Computed values

With HSEsol, we obtain for Mg on Sn's site in rutile SnO2 [P42/mnm] (in its lowest form at each charge) (remark: not checked against measurements) a (0/1-) level relative to the valence band maximum of 0.86 eV, a rate of change with pressure of E_T − E_V for the (0/-1) level of -2 meV/GPa and a pressure coefficient of the (0/-1) transition level relative to the conduction band, as depth below the CBM of 56 meV/GPa.
With PBEsol on r2SCAN geometries, we obtain for an additional Cu atom in F-doped silica glass (SiOF) with 7% F (average of the lowest-energy sites of the cells) (remark: not checked against measurements; the glass is a bond-switching model) a (1+/1-) level relative to the valence band maximum of 4.10 eV.
With r2SCAN meta-GGA, we obtain for a-In-Ga-Zn-O (In:Ga:Zn = 4:1:1) containing an O_i defect (peroxo species when q = 0, r(O–In) = 2.22, 2.30, 2.30 Å and, for the partner atom, r(O′–In) = 2.16, 2.17 Å) (remark: a learned potential made the glass; not checked against measurements, and a related check on crystals missed; one site in one model; includes a lasting rearrangement of the glass) a (0/2-) level relative to the valence band maximum of 0.71 eV.
Calculations on Bi_S point defect in suspended monolayer 1T-SnS2 with dielectric-dependent range-separated hybrid r2SCAN (remark: the same atoms are lower as another defect; such values missed their lab check) yield a (2+/1+) level relative to the valence band maximum of 0.78 eV, a (2+/1+) level's depth below the conduction band minimum of 2.81 eV and a defect level ε(+2/+1) with respect to the vacuum level of -7.25 eV.
With DD-RSH-CAM, we obtain for Ge on the C site in silicon carbodiimide nitride [No. 41] a (1-/2-) level relative to the valence band maximum of 5.29 eV and a (1-/2-) level's depth below the conduction band minimum of 2.18 eV.
With G0W0 from r2SCAN + r2SCAN relaxation energies, we obtain for Pb on the Zr site in hafnium zirconate [No. 65] (remark: spin-orbit coupling matters here, and is left out; the host's gap may be too narrow; not converged with the cell's size; not checked against measurements) a (0/2-) level relative to the valence band maximum of 2.95 eV.
Calculations on Zr_W with an adjacent Se vacancy in freestanding single-layer 2H-WSe2 with r2SCAN+rVV10 (remark: such values missed their lab check) yield a (1+/0) level relative to the valence band maximum of -0.23 eV, a (1+/0) level's depth below the conduction band minimum of 1.93 eV, a defect level ε(+1/0) with respect to the vacuum level of -5.58 eV, a (0/1-) level relative to the valence band maximum of 0.53 eV, a (0/1-) level's depth below the conduction band minimum of 1.18 eV and a defect level ε(0/-1) with respect to the vacuum level of -4.82 eV.
With r2SCAN with HSE06 band edges, we obtain for an Al interstitial defect in c-boron monophosphide (remark: a lower state may be missing; an unsure finite-size correction) a (3+/2+) level relative to the valence band maximum of 0.76 eV and a (3+/2+) level's depth below the conduction band minimum of 1.20 eV.
With r2SCAN meta-GGA, we obtain for the vacancy–Ge complex (v_N–Ge_Si) in beta-trisilicon tetranitride (N site surrounded by 3 Si atoms averaging 1.74 Å away, m_tot(q = +1) = 0 μB, m_tot(q = 0) = 1 μB, q = 0 not in its ground-state configuration) (remark: this method missed its lab check) a (1+/0) level relative to the valence band maximum of 2.76 eV and a (1+/0) level's depth below the conduction band minimum of 2.23 eV.
Calculations on OH at an selenium site in freestanding monolayer 2H-MoSe2 with dielectric-dependent range-separated hybrid r2SCAN (remark: depends on the cell's size; such values missed their lab check) yield a (0/1-) level relative to the valence band maximum of 2.28 eV, a (0/1-) level's depth below the conduction band minimum of 0.16 eV and a defect level ε(0/-1) with respect to the vacuum level of -3.71 eV.
Calculations on N on the Sb site in zinc-blende aluminium antimonide with DD-RSH-CAM (remark: a charge may not be stable; spin-orbit coupling matters here, and is left out) yield a (1-/2-) level relative to the valence band maximum of 1.56 eV and a (1-/2-) level's depth below the conduction band minimum of 0.23 eV.
With G0W0 from r2SCAN + r2SCAN relaxation energies, we obtain for Li on the Ca site in calcium difluoride [No. 225] (remark: the host's gap may be too narrow; the carriers probably lie mostly on the host's atoms; not converged with the cell's size; not checked against measurements) a (0/1-) level relative to the valence band maximum of 1.40 eV.
With DD-RSH-CAM, we obtain for Ga on the Dy site in cubic dysprosium(III) oxide (Wyckoff 8a site, 6-fold coordinated by O, mean neighbour distance 2.28 Å) (remark: the host's gap may be too wide; 4f levels left out) a (0/2-) level relative to the valence band maximum of 6.00 eV and a (0/2-) level's depth below the conduction band minimum of 0.74 eV.
With DD-r2SCAN, we obtain for interstitial Ti in zinc-blende GaAs [F-43m] (in its lowest form at each charge) a (2+/1+) level relative to the valence band maximum of 0.49 eV, a rate of change with pressure of E_T − E_V for the (+2/+1) level of -18 meV/GPa and a pressure coefficient of the (+2/+1) transition level relative to the conduction band, as depth below the CBM of 132 meV/GPa.
Calculations on Mn on the Zr site in tetragonal zirconium oxide with DD-RSH-CAM (remark: less sure for a partly filled d or f shell; this method missed its lab check) yield a (2+/0) level relative to the valence band maximum of 1.05 eV, a (2+/0) level's depth below the conduction band minimum of 5.62 eV, a (0/1-) level relative to the valence band maximum of 1.91 eV, a (0/1-) level's depth below the conduction band minimum of 4.75 eV, a (1-/2-) level relative to the valence band maximum of 2.74 eV and a (1-/2-) level's depth below the conduction band minimum of 3.92 eV.
With HSE06 hybrid DFT, we obtain for Sb on the Al site in α-aluminium oxide [No. 167] (spin state with total moment 0 μB for defect charge 0 and 1 μB for defect charge -1) a (0/1-) level relative to the valence band maximum of 6.80 eV and a (0/1-) level's depth below the conduction band minimum of 1.31 eV.